Simulation summary

Within DFT-HSE06, a complex of a Zr-on-Al substitution and a Ti-on-Al substitution in wurtzite AlN (charge 0, spin 1, about Cs symmetry, nucleus: Al with 4 N at 1.88 to 1.92 Å, 3.0 Å from the atom with the most spin) (remark: the ground state is unsure; the isotropic part lacks core polarization) is found to have a ²⁷Al isotropic hyperfine coupling constant of 8.99 MHz and a ²⁷Al anisotropic hyperfine constant b (A∥ = a + 2b) of 0.52 MHz. A complex of an Al monovacancy and a Hf-on-Al substitution in theta-Al2O3 in C2/m (charge 0, spin 1, on the Al site with 4 O at a mean 1.77 Å and the Al site with 4 O at a mean 1.77 Å, about Cs symmetry, nucleus: Al with 4 O at 1.75 to 1.79 Å, 3.17 Å from the atom with the most spin, mean of 2 alike) was studied in DD-PBE0 on HSE06 geometries (remark: the ground state is unsure; the isotropic part lacks core polarization), where its ²⁷Al isotropic hyperfine coupling constant equals -1.56 MHz and its ²⁷Al anisotropic hyperfine constant b (A∥ = a + 2b) equals 0.25 MHz.